First-principles data

Crystal & Space group & Theory & Theoretical electronic band gap [eV] \\
\hline
KMg$_{2}$Au$_{3}$ & Cmcm & r²SCAN & 0.00 \\
Ga$_{4}$C$_{3}$ & R$\bar{3}$m & r²SCAN & 0.52 \\
TiSiO4 & F-43m & HSE06 & 5.95 \\
Mg2InTaO6 & R3 & DD-r2SCANH with spin-orbit coupling & 6.64 \\